amorphous Al2O3 (7.2 OH/nm²) after the reaction Mo(C6H6)2 → Mo(C6H6)* + C6H6, H2 adsorbed, 1.11 nm² supercell, gas pressure 10 Pa by transition-state theory on rev-vdW-DF2//r²SCAN+rVV10 (remark: not checked against measurements; one patch of a glass that a learned potential made; the precursor's own reaction is doubtful; the slab has a lower form) -> log10 of the equilibrium fractional coverage by the intact molecule, ignoring reactions (250 °C) -8.3
OH-terminated amorphous SiO2 (4.1 OH nm⁻²), tetrakis(dimethylamido)hafnium adsorbed on a full inhibitor layer of dichlorodimethylsilane (bound by SiMe2Cl2 + H* → SiC2H6Cl* + HCl; 2.8 per nm²), 1.45 nm² supercell, gas pressure 10 Pa by transition-state theory on r²SCAN+rVV10 (remark: not checked against measurements; one patch of a glass that a learned potential made; the slab has a lower form; with estimated vibrations) -> log10 of the equilibrium fractional coverage by the intact molecule, ignoring reactions (250 °C) -9.6
clean TiN(100), tricarbonyl(trimethylenemethane)ruthenium adsorbed on a full inhibitor layer of trichloro(propyl)silane (bound by Si(nPr)Cl3 → SiC3H7Cl2* + Cl*; 1.7 per nm²), 1.78 nm² supercell, gas pressure 10 Pa by transition-state theory on rev-vdW-DF2//r²SCAN+rVV10 (remark: not checked against measurements; with estimated vibrations) -> log10 of the equilibrium fractional coverage by the intact molecule, ignoring reactions (250 °C) -6.5
OH-terminated amorphous HfO2 (6.7 OH nm⁻²), HCOOH adsorbed, 1.19 nm² supercell, gas pressure 10 Pa by transition-state theory on optB88-vdW//r²SCAN+rVV10 (remark: not checked against measurements; one patch of a glass that a learned potential made) -> log10 of the equilibrium fractional coverage by the intact molecule, ignoring reactions (250 °C) -2.0
bare ruthenium(0001), MoO2Cl2 adsorbed on a full inhibitor layer of butylphosphonic acid (bound by BuPO3H2 → PC4H10O3* + ½ H2; 5.7 per nm²), 1.57 nm² supercell, gas pressure 10 Pa by transition-state theory on rev-vdW-DF2//r²SCAN+rVV10 (remark: not checked against measurements; the adsorbed precursor is ionized, so this holds only at about one per cell; the reference layer relaxed to a lower form; with estimated vibrations) -> log10 of the equilibrium fractional coverage by the intact molecule, ignoring reactions (400 °C) -7.0
bare tungsten(110), N,N-dimethylaniline adsorbed, 1.13 nm² supercell, gas pressure 10 Pa by transition-state theory on r²SCAN+rVV10 -> log10 of the equilibrium fractional coverage by the intact molecule, ignoring reactions (250 °C) 0.0
β-Si3N4(0001) with 6.0 OH and 6.0 NH per nm², carrying the product of O-H* + Ru(EtCp)2 → O-Ru(EtCp)* + EtCpH, H2 adsorbed, 1.50 nm² cell, gas at 10 Pa by transition-state theory on ωB97M-V//r²SCAN+rVV10 (remark: not checked against measurements; includes a rearrangement of the surface; the slab has a lower form) -> log10 of the equilibrium fractional coverage by the intact molecule, ignoring reactions (250 °C) -6.9
bare Mo(110), 1-octanethiol adsorbed, 1.54 nm² cell, gas at 10 Pa by transition-state theory on r²SCAN+rVV10 -> log10 of the equilibrium fractional coverage by the intact molecule, ignoring reactions (250 °C) 0.0
bare copper(111), tetrakis(dimethylamido)hafnium adsorbed on a full inhibitor layer of butylphosphonic acid (bound by BuPO3H2 → PC4H10O3* + ½ H2; 5.4 per nm²), 1.48 nm² supercell, gas pressure 10 Pa by transition-state theory on r²SCAN+rVV10 (remark: not checked against measurements; with estimated vibrations) -> log10 of the equilibrium fractional coverage by the intact molecule, ignoring reactions (250 °C) -10.9